Computed values

crystal; symmetry; case; theory; remark; result
GaN; -; pair made of gallium-site cadmium and gallium-site silicon, spin state with total moment 1 μB for defect charge +1 and 0 μB for defect charge 0; HISS; such values missed their lab check; "E_rel (q = +1, from the q = 0 geometry) 0.54 eV; SHR in charge state +1, from the geometry of charge state 0 14; effective harmonic phonon energy of the q = +1 potential energy curve in the +1/0 configuration coordinate diagram 31 meV; E_rel (q = 0, from the q = +1 geometry) 0.68 eV; SHR in charge state 0, from the geometry of charge state +1 16; effective harmonic phonon energy of the q = 0 potential energy curve in the +1/0 configuration coordinate diagram 37 meV"
amorphous oxide with a metal composition of In:Ga:Zn = 4:1:1; -; 48 In atoms, undefected host, quenched structure no. 2; r2SCAN with semicore states; "such values missed their lab check, which had only other elements; a learned potential made the glass"; "mean absolute C_Q(¹¹⁵In) (all sites) 211 MHz; average absolute ¹¹⁵In NQCC (C_Q) across the 24 sites bonded to 5 O atoms 216 MHz; average absolute ¹¹⁵In NQCC (C_Q) across the 23 sites bonded to 6 O atoms 210 MHz"
reaction Si₂H₆* + F* → SiH₃SiH₂* + HF* on Si-terminated NbSi₂(10-12); -; -; RPBE//rev-vdW-DF2; -; Ea relative to separately adsorbed reactants 1.40 eV
gaseous HfCpBr3; -; name: tribromo(cyclopentadienyl)hafnium; binary-encounter-Bethe (BEB) theory on Hartree-Fock orbitals with an ωB97M-V threshold; "not checked against measurements; Hartree-Fock's electronic state may differ from DFT's"; "total EI cross section (70 eV) 25.2 Å²; total EI cross section (100 eV) 24.1 Å²; total EI cross section (200 eV) 18.6 Å²; total EI cross section (500 eV) 10.7 Å²; total EI cross section (1000 eV) 6.42 Å²"
isolated neutral Mn–In atom pair; -; lowest state found, a positive value means In is the positive end of the dipole; scalar-relativistic r2SCAN; -; "dipole moment at R = 1.3 Å -2.52 D; dipole moment at R = 1.4 Å -0.53 D; dipole moment at R = 1.5 Å -0.60 D; dipole moment at R = 1.6 Å -0.71 D; dipole moment at R = 1.8 Å -0.92 D; dipole moment at R = 2 Å -1.10 D"
HNEtMe adsorbed on Ru(0001), with a quarter layer of O in hcp hollows (2×2); -; coverage 0.99 per nm², intact; vdW-DF2; -; closest bonding distance of adsorbate N to surface Ru 2.42 Å
4H-SiC (space group P6₃mc) with 0.781% of the Si atoms replaced by B (3.8×10²⁰ cm⁻³); -; periodically repeated neutral dopants, h site coordinated by 4 C, r2SCAN lattice constants of the pristine host, site symmetry 3m, no SOC; LAK on r2SCAN geometries; "the same calculation in HSE06 missed its lab check; another form is close in energy, and other methods may prefer it"; "optical m* (undoped host, RBA, same hole density p) 1.17 m_e; unscreened plasma energy of the undoped host in the rigid-band approximation at the same hole concentration 0.666 eV"
isolated Au atom on free-standing monolayer 1H-MoS₂ with one ring bounded by three vacant S columns; -; -; HSE06+rVV10 on r2SCAN+rVV10 geometries; "not checked against measurements; leaving the opening costs more"; out-of-plane migration barrier through the layer from the landing site 1.15 eV
InGaZnO₄ (amorphous, low density, 5.24 g/cm³); -; "Zn atom (bonded to 4 O; 3.80 Å from the defect) at interstitial H (charge -1; as H on metal; nearest metals Zn at 1.8 Å, In at 1.9 Å, In at 2.8 Å, Ga at 2.8 Å and In at 3.1 Å)"; r²SCAN; "such values missed their lab check; a learned potential made the glass; usually not the lowest form at this charge"; "⁶⁷Zn quadrupole coupling C_Q (eQV_zz/h) 25.9 MHz; electric field gradient asymmetry parameter 0.42"
otherwise H-terminated Si(110); -; "reaction Ge2H5* → GeH* + GeH4(g) (elimination from an adsorbed fragment; the group's GeH3 leaves with one of its own H atoms) at two bonded surface atoms (Ge-Ge2H5 and Ge-H), 1.25 nm² supercell"; ωB97M-V//r2SCAN+rVV10; not checked against measurements; ΔE_rxn (separated products) 1.64 eV
hydroxylated bixbyite Y₂O₃(111) with 3.1 bridging OH/nm²; -; reaction O-H* + HfCl4 → O-HfCl3* + HCl (first ligand exchange), 1.94 nm² supercell; rev-vdW-DF2//r2SCAN+rVV10; "r2SCAN+rVV10 missed its lab check on barriers; a barrierless path may exist; a lower path may exist; other bonds change too; the saddle may be that of another motion"; "Eb,rev referenced to the adsorbed products 0.10 eV; overall activation energy, largest rise from any state to a later one, with desorption included 1.74 eV"
4H-SiC; P6₃mc; iron interstitial, 4H polytype, charge -1, spin 1/2, about C1 symmetry, nucleus: C with 4 Si at 1.79 to 1.98 Å and 1 Fe at 2.00 Å, 2.0 Å from the atom with the most spin; r2SCAN on HSE06 geometries; -; net spin within the atom's Voronoi cell 0.027 electrons
clean α-Al₂O₃(0001) slab; -; "surface Al atom (bonded to 3 O and H; 0.4 Å above the adsorbate-free surface's top heavy atom) beside intact adsorbed SiHCl3, areal coverage of 0.73 per square nanometer"; HSE06 ΔSCF on r2SCAN+rVV10 geometries; "its lab check passed, but had no case like this; at best metastable, as a reacted form is lower; a bond of the surface opens"; XPS chemical shift of Al 2p3/2 from the substrate component 0.40 eV
(111) superlattice composed of the perovskites SrTiO₃ and BaZrO₃; -; 3 and 1 cation planes in turn, stress-free, space group R3, pseudocubic axes a ≤ b ≤ c; PBEsol on r2SCAN+rVV10 geometries; not checked against measurements; "mean Born effective charge Z*aa of Ti 6.97 e; avg. Ti Born effective charge (BEC, bb component) 6.97 e; average Born effective charge of Ti along the c axis 6.97 e; mean Born effective charge Z*aa of Zr 6.77 e; avg. Zr Born effective charge (BEC, bb component) 6.76 e; average Born effective charge of Zr along the c axis 6.77 e"
ZrRhGe; Pnma; crystal structure from r2SCAN, cell edges b, a, c in order of increasing length; LAK; -; ballistic-limit conductance per cross-sectional area, current crossing the (111) plane 0.447 ×10¹⁵ S/m²
interstitial H in amorphous In-Ga-Zn oxide (In:Ga:Zn = 3:1:2); -; -; DD-PBE0; "a learned potential made the glass; the activation energy is too high, to judge by measurements"; inter-sample standard deviation of the long-range activation barrier for migration from the deepest site, charge state +1 0.17 eV